Simulation summary

Q: What does r2SCAN give for interstitial H in Yb4ZrN4 (space group P2/m)?
A: The H binding energy (one added atom) is 1.39 eV, the volume change on inserting one H atom is -1.1 Å^3 and the total magnetic moment of the cell with one extra H atom relative to the pristine cell is 0.13 μB.

Task: estimate the r2SCAN+rVV10 result for interstitial H in rock-salt ScSb (space group Fm-3m).
Answer: H binding energy (one added atom) -0.99 eV, volume change on inserting one H atom 1.5 Å^3 and total magnetic moment of the cell with one extra H atom relative to the pristine cell 0.00 μB

Q: What does r2SCAN give for a H_{i} center in Mg2 Y1 (space group Cmcm) (remark: in a cell of 30 atoms)?
A: The H binding energy (one added atom) is 1.23 eV and the volume change on inserting one H atom is 1.3 Å^3.

Task: estimate the r2SCAN result for a H_{i} center in Ca1 Pt2 Y1 (space group P4/mmm).
Answer: H binding energy (one added atom) 0.38 eV, volume change on inserting one H atom 3.0 Å^3 and total magnetic moment of the cell with one extra H atom relative to the pristine cell 0.00 μB

Q: What does r2SCAN give for a H_{i} center in As3 Ge1 La1 Rh6 (space group P-6m2)?
A: The H binding energy (one added atom) is -0.67 eV, the volume change on inserting one H atom is 3.2 Å^3 and the total magnetic moment of the cell with one extra H atom relative to the pristine cell is 0.00 μB.

Task: estimate the PBEsol result for a H_{i} center in Mg21 N30 Ta10 (space group Cm).
Answer: H binding energy (one added atom) -1.26 eV, volume change on inserting one H atom 2.9 Å^3 and total magnetic moment of the cell with one extra H atom relative to the pristine cell 0.00 μB

Task: estimate the r2SCAN result for a H_{i} center in Al39 Ti19 Zr2 (space group Pmm2).
Answer: H binding energy (one added atom) 0.97 eV, volume change on inserting one H atom 0.3 Å^3 and total magnetic moment of the cell with one extra H atom relative to the pristine cell 0.26 μB

Task: estimate the r2SCAN result for a H_{i} center in B2 Co3 Zr1 (space group R-3m) (remark: in a cell of 18 atoms).
Answer: H binding energy (one added atom) -0.23 eV and volume change on inserting one H atom 2.6 Å^3

Task: estimate the r2SCAN result for a H_{i} center in ordered RuSb0.25As0.75 (space group Pm) (remark: in a cell of 16 atoms).
Answer: H binding energy (one added atom) -0.37 eV and volume change on inserting one H atom 5.7 Å^3

Task: estimate the r2SCAN result for a H_{i} center in N5 Nb1 Ti4 (space group I4/m).
Answer: H binding energy (one added atom) -2.42 eV, volume change on inserting one H atom 4.1 Å^3 and total magnetic moment of the cell with one extra H atom relative to the pristine cell 0.00 μB

Q: What does r2SCAN give for a H_{i} center in B2 Ba3 Pd7 (space group R-3m) (remark: in a cell of 12 atoms)?
A: The H binding energy (one added atom) is 0.17 eV and the volume change on inserting one H atom is 6.4 Å^3.

Q: What does r2SCAN give for interstitial H in Tm2YCo (space group Pnma) (remark: 4f moments left out)?
A: The H binding energy (one added atom) is 1.00 eV, the volume change on inserting one H atom is 7.3 Å^3 and the total magnetic moment of the cell with one extra H atom relative to the pristine cell is 0.19 μB.